DFT results

Crystal & Space group & Functional & Energy spacing of the two uppermost valence bands [eV] \\
\hline
Na$_2$Au$_2$P$_2$S$_6$ & C2 & r2SCAN & 0.22 \\
SrNbO$_2$N & Ima2 & r2SCAN & 0.34 \\
Sr$_3$PtP$_2$ & Pnma & r2SCAN+rVV10 & 0.00 \\
KCd$_4$AsP$_2$ & R-3m & r2SCAN+rVV10 & 0.00 \\
La$_3$AuS$_6$ & P-1 & r2SCAN+rVV10 & 0.02 \\
Ca$_2$MgWO$_6$ & C2/m & r2SCAN & 0.09 \\
Cs$_2$Ti$_2$O$_5$ & C2/m & r2SCAN & 0.06 \\
AgAuO$_2$ & P2$_1$/c & r2SCAN & 0.43 \\
C$_9$H$_{17}$NO$_3$ & P-1 & r2SCAN+rVV10 & 0.00 \\
C3H4F3NO & P21/c & r2SCAN+rVV10 & 0.00 \\
RbTl$_2$PbBr$_5$ & Immm & r2SCAN+rVV10 & 0.88 \\
Cs2TiF6 & P-3m1 & r2SCAN & 0.00 \\
NaTl2AlBr6 & P-3m1 & r2SCAN+rVV10 & 0.15 \\
In$_3$I$_2$Cl & I4/mmm & r2SCAN+rVV10 & 0.36 \\
ordered BaCd$_{0.5}$Zn$_{0.5}$OTe & P3m1 & r2SCAN+rVV10 & 0.00 \\
PbSn3Te4 & Cmmm & r2SCAN+rVV10 & 0.28 \\